## NbAuAl (P63/mmc)
HISS results
density of states within about 0.2 eV of the Fermi level: 0.401 states/eV per atom

## tetragonal MoRu2Ni (P4/mmm)
PBEsol+SOC results
density of states within about 0.2 eV of the Fermi level: 0.703 states/eV per atom

## hexagonal Sr2Si3Al (P-6m2), cell parameters taken from Sr2Ga3Al
LDA results
remark: doubtful
density of states within about 0.2 eV of the Fermi level: 0.481 states/eV per atom

## cubic V2WMo (Fm-3m)
LAK results
density of states within about 0.2 eV of the Fermi level: 0.882 states/eV per atom
mean Fermi velocity: 5.271 10⁵ m/s

## cubic AuZnIn (F-43m)
LDA results
density of states within about 0.2 eV of the Fermi level: 0.329 states/eV per atom
mean Fermi velocity: 12.85 10⁵ m/s

## trigonal TiNb3C2P2 (P3m1)
HSE06 results
density of states within about 0.2 eV of the Fermi level: 0.223 states/eV per atom
shear modulus (Hill average): 163.1 GPa
Young's modulus (Hill average): 398.5 GPa
elastic constant C11: 407.5 GPa
elastic constant C12: 121.1 GPa
elastic constant C13: 166.2 GPa

## tetragonal IrSn2 (I4/mcm), cell parameters taken from CoSn2
AM05 results
density of states within about 0.2 eV of the Fermi level: 0.315 states/eV per atom

## monoclinic Zr2CoGe (P2_1/m)
r2SCAN results
density of states within about 0.2 eV of the Fermi level: 0.902 states/eV per atom

## AgF (P63/mmc), +2.4% biaxial strain in the (0001) plane
LDA results
remark: doubtful: it relaxed to a cell whose proportions differ from the given one's by over 8%
density of states within about 0.2 eV of the Fermi level: 0.351 states/eV per atom
mean Fermi velocity: 1.464 10⁵ m/s
energy relative to the unstrained cell: 2.932 meV/atom
mean in-plane stress, positive in tension: 1.743 GPa

## orthorhombic Sr2AuNi2 (Immm)
r2SCAN results
density of states within about 0.2 eV of the Fermi level: 0.508 states/eV per atom
Drude plasma energy (mean over directions): 3.414 eV
resistivity times mean free path, ρλ (mean over directions): 19.79 10⁻¹⁶ Ω m²

## tetragonal Mg6AlGa (P4/mmm), cell parameters taken from Mg6AlSn
HSE12 results
density of states within about 0.2 eV of the Fermi level: 0.338 states/eV per atom

## tetragonal Cu2Ag2SnSb (P4mm)
HSE06 results
density of states within about 0.2 eV of the Fermi level: 0.257 states/eV per atom

## trigonal MgLaNi2Ga2 (P-3m1)
r2SCAN results
density of states within about 0.2 eV of the Fermi level: 0.570 states/eV per atom
Drude plasma energy (mean over directions): 4.270 eV
Drude plasma energy (in the basal plane): 4.752 eV
Drude plasma energy (along c): 3.086 eV
resistivity times mean free path, ρλ (mean over directions): 14.31 10⁻¹⁶ Ω m²
resistivity times mean free path, ρλ (in the basal plane): 12.57 10⁻¹⁶ Ω m²

## cubic Rh3In (Pm-3m), cell parameters taken from Pt3In
HISS results
density of states within about 0.2 eV of the Fermi level: 0.608 states/eV per atom
mean Fermi velocity: 5.112 10⁵ m/s

## Ta4CoSi (I422), +0.8% uniaxial strain along [110]
HSE06 results
density of states within about 0.2 eV of the Fermi level: 0.720 states/eV per atom
energy relative to the unstrained cell: 1.049 meV/atom
uniaxial stress, positive in tension: 2.555 GPa

## rhombohedral Ca2MgGa3 (R-3m), cell parameters taken from Ca2MgAl3
r2SCAN+D3(BJ)-ATM results
density of states within about 0.2 eV of the Fermi level: 0.447 states/eV per atom